{"formula": "Na3PaHf2Te6", "sg": "P-1", "xc": "r²SCAN+rVV10", "Fermi-level density of states g(E_F) in the presence of SOC [per eV per atom]": 0.29}
{"formula": "In2TeCl", "sg": "Pmmn", "xc": "r²SCAN+rVV10", "Fermi-level density of states g(E_F) in the presence of SOC [per eV per atom]": 0.23}
{"formula": "Sc3Ir4Si4", "sg": "Immm", "xc": "r²SCAN", "Fermi-level density of states g(E_F) in the presence of SOC [per eV per atom]": 0.37, "spin-orbit-corrected cohesive energy E_coh [eV/atom]": 6.17}
{"formula": "FePdPt14", "sg": "Amm2", "xc": "r²SCAN", "Fermi-level density of states g(E_F) in the presence of SOC [per eV per atom]": 1.28}
{"formula": "K3Ce2PaTe6", "sg": "C2/m", "xc": "r²SCAN+rVV10", "Fermi-level density of states g(E_F) in the presence of SOC [per eV per atom]": 0.71}
{"formula": "AgGe3Te4", "sg": "Pm", "xc": "r²SCAN+rVV10", "Fermi-level density of states g(E_F) in the presence of SOC [per eV per atom]": 0.35}
{"formula": "HfCo3P2", "sg": "C2/m", "xc": "r²SCAN", "Fermi-level density of states g(E_F) in the presence of SOC [per eV per atom]": 0.33, "spin-orbit-corrected cohesive energy E_coh [eV/atom]": 5.24}
{"formula": "V5WMo2", "sg": "Pbam", "xc": "r²SCAN", "Fermi-level density of states g(E_F) in the presence of SOC [per eV per atom]": 0.79}